Computed values

When Ca3U2Cl12 [P-3] is calculated with r²SCAN+rVV10, the D_calc is 4.14 g cm⁻³, the energy relative to competing phases is 22 meV per atom and the cohesive energy of the solid is 4.60 eV per atom.

We ran r²SCAN+U on rhombohedral Ba₄Co₄O₁₁ [R-3m, rhombohedral] and found that its D_calc is 5.95 g cm⁻³.

We ran r²SCAN+rVV10 on cubic BeAl₂S₄ [Fd-3m, cubic] and found that its D_calc is 2.78 g cm⁻³, its energy relative to competing phases is 4 meV per atom and its cohesive energy of the solid is 4.63 eV per atom.

When trigonal Na₂PdC₂ [P-3m1, trigonal] is calculated with DFT-r2SCAN, the D_calc is 3.27 g cm⁻³ and the cohesive energy of the solid is 4.33 eV per atom.